Computed values

crystal & case & theory & remark & formation energy of the defect with charge q = 0 [eV] \\
\hline
interstitial-type H defect near the interface of an orthorhombic HfO2(100) layer on non-crystalline SiO2 & 6.1 Å into the orthorhombic HfO2 from interface 2, bonded to 1 O at charge +1, bonded to 2 Hf at charge -1, Fermi level at the VBM of orthorhombic HfO2, against H2 molecules & r²SCAN & one site in one model; the H stays a proton, with its electrons on the stack's own atoms; not checked against measurements & 2.73 \\